DFT results

With PBE0-D3(BJ)//ωB97X-D3(BJ), we obtain for gaseous Ti(OEt) (name: ethoxotitanium) (remark: not checked against measurements) an anion vertical detachment energy of 0.68 eV. With CCSD(T)//ωB97X-D3(BJ), we obtain for gaseous GaH3(PMe3) (name: trihydrido(trimethylphosphine)gallium) (remark: not checked against measurements; the ion is at best metastable) an anion vertical detachment energy (the anion is in loosely held pieces) of 1.16 eV. Calculations on gaseous PtOBr2 (name: dibromooxoplatinum) with PBE0-D3(BJ)//ωB97X-D3(BJ) (remark: not checked against measurements) yield an anion vertical detachment energy of 3.87 eV. With ωB97M-V//ωB97X-D3(BJ), we obtain for gaseous FeCl2(CO)3 (name: tricarbonyldichloroiron) (remark: not checked against measurements; spin-contaminated) an anion vertical detachment energy of 3.55 eV. With PBE0-D3(BJ)//ωB97X-D3(BJ), we obtain for gaseous CoO (name: cobalt monoxide) (remark: not checked against measurements; the double hybrid and the other functionals disagree; a ground state's spin is unsure) an anion vertical detachment energy of 1.64 eV. Calculations on gaseous CF3C≡CH (name: 3,3,3-trifluoropropyne) with B2GP-PLYP-D3(BJ)//ωB97X-D3(BJ) (remark: not checked against measurements; the ion is at best metastable) yield an anion vertical detachment energy of 1.21 eV. Calculations on gaseous Ta(NEt2)3 (name: tris(diethylamido)tantalum) with ωB97M-V//ωB97X-D3(BJ) (remark: not checked against measurements; spin-contaminated; more diffuse functions might bind the anion more; the ion is at best metastable) yield an anion vertical detachment energy of 0.09 eV. With B2GP-PLYP-D3(BJ)//ωB97X-D3(BJ), we obtain for gaseous IrF(NH2) (name: amidofluoroiridium) (remark: not checked against measurements) an anion vertical detachment energy of 2.28 eV. Calculations on gaseous HfMeCl (name: chloro(methyl)hafnium) with CCSD(T)//ωB97X-D3(BJ) (remark: not checked against measurements) yield an anion vertical detachment energy of 1.05 eV. With ωB97M-V//ωB97X-D3(BJ), we obtain for gaseous Ni(acac)2 (name: bis(acetylacetonato)nickel) (remark: not checked against measurements) an anion vertical detachment energy of 1.37 eV. With B2GP-PLYP-D3(BJ)//ωB97X-D3(BJ), we obtain for gaseous SiHCl3 (name: trichlorosilane (TCS)) (remark: not checked against measurements) an anion vertical detachment energy of 2.64 eV. Calculations on gaseous C2F5COF (name: pentafluoropropionyl fluoride) with r²SCAN-D4//ωB97X-D3(BJ) (remark: not checked against measurements) yield an anion vertical detachment energy of 1.92 eV. Calculations on gaseous tBu (name: tert-butyl radical) with ωB97M-V//ωB97X-D3(BJ) (remark: not checked against measurements; the ion is at best metastable) yield an anion vertical detachment energy of 0.33 eV. Calculations on gaseous CrO (name: chromium monoxide) with CCSD(T)//ωB97X-D3(BJ) (remark: not checked against measurements; a ground state's spin is unsure; spin-contaminated) yield an anion vertical detachment energy of 1.28 eV. With CCSD(T)//ωB97X-D3(BJ), we obtain for gaseous PtMe3 (name: trimethylplatinum) (remark: not checked against measurements; an electronic state is unsure) an anion vertical detachment energy of 2.82 eV. Calculations on gaseous AuMe3(PMe3) (name: trimethyl(trimethylphosphine)gold) with r²SCAN-D4//ωB97X-D3(BJ) (remark: not checked against measurements; the ion is at best metastable) yield an anion vertical detachment energy (the anion is in loosely held pieces) of 1.81 eV. Calculations on gaseous Ru(dmae)2 (name: bis(2-dimethylaminoethoxo)ruthenium) with r²SCAN-D4//ωB97X-D3(BJ) (remark: not checked against measurements) yield an anion vertical detachment energy of 0.34 eV. Calculations on gaseous Rh(C5Me5)(CO) (name: carbonyl(pentamethylcyclopentadienyl)rhodium) with B2GP-PLYP-D3(BJ)//ωB97X-D3(BJ) (remark: not checked against measurements; lacks the spin-orbit correction) yield an anion vertical detachment energy of 1.77 eV. With ωB97M-V//ωB97X-D3(BJ), we obtain for gaseous HfFCl (name: chlorofluorohafnium) (remark: not checked against measurements; spin-contaminated) an anion vertical detachment energy of 1.27 eV. Calculations on gaseous RuS3 (name: ruthenium trisulfide) with ωB97M-V//ωB97X-D3(BJ) (remark: not checked against measurements; unsure, as CCSD(T) disagrees; the double hybrid and the other functionals disagree) yield an anion vertical detachment energy of 3.19 eV. With B2GP-PLYP-D3(BJ)//ωB97X-D3(BJ), we obtain for gaseous MnH (name: manganese monohydride) (remark: not checked against measurements) an anion vertical detachment energy of 0.70 eV. With CCSD(T)//ωB97X-D3(BJ), we obtain for gaseous C2F5I (name: pentafluoroiodoethane) (remark: not checked against measurements; spin-contaminated) an anion vertical detachment energy of 2.73 eV. Calculations on gaseous RhClBr2 (name: dibromochlororhodium) with PBE0-D3(BJ)//ωB97X-D3(BJ) (remark: not checked against measurements; a ground state's spin is unsure; not a one-electron transition, so may not be a spectrum's first strong band) yield an anion vertical detachment energy of 4.45 eV. With B2GP-PLYP-D3(BJ)//ωB97X-D3(BJ), we obtain for gaseous Fe(acac)2 (name: bis(acetylacetonato)iron) (remark: not checked against measurements; not a one-electron transition, so may not be a spectrum's first strong band) an anion vertical detachment energy of 0.38 eV. With B2GP-PLYP-D3(BJ)//ωB97X-D3(BJ), we obtain for gaseous CrBr3 (name: chromium tribromide) (remark: not checked against measurements; spin-contaminated) an anion vertical detachment energy of 4.46 eV. Calculations on gaseous CH2=CHCN (name: acrylonitrile) with CCSD(T)//ωB97X-D3(BJ) (remark: not checked against measurements; more diffuse functions might bind the anion more; the ion is at best metastable) yield an anion vertical detachment energy of -0.10 eV. Calculations on gaseous CHF2CN (name: difluoroacetonitrile) with r²SCAN-D4//ωB97X-D3(BJ) (remark: not checked against measurements; the ion is at best metastable) yield an anion vertical detachment energy (the anion is much stretched) of 2.49 eV. Calculations on gaseous NiMe2 (name: dimethylnickel) with B2GP-PLYP-D3(BJ)//ωB97X-D3(BJ) (remark: not checked against measurements; spin-contaminated) yield an anion vertical detachment energy of 1.74 eV. Calculations on gaseous IrI(CO) (name: carbonyliodoiridium) with B2GP-PLYP-D3(BJ)//ωB97X-D3(BJ) (remark: not checked against measurements; probably a little low, as the bonds to iodine come out too short) yield an anion vertical detachment energy of 3.60 eV. With B2GP-PLYP-D3(BJ)//ωB97X-D3(BJ), we obtain for gaseous Pt(OH)2 (name: dihydroxoplatinum) (remark: not checked against measurements) an anion vertical detachment energy of 2.84 eV. Calculations on gaseous TaI5 (name: tantalum pentaiodide) with ωB97M-V//ωB97X-D3(BJ) (remark: not checked against measurements; unsure, as CCSD(T) disagrees; probably a little low, as the bonds to iodine come out too short) yield an anion vertical detachment energy of 3.31 eV. Calculations on gaseous HfCpF3 (name: (cyclopentadienyl)trifluorohafnium) with B2GP-PLYP-D3(BJ)//ωB97X-D3(BJ) (remark: not checked against measurements; the ion is at best metastable) yield an anion vertical detachment energy of 1.18 eV.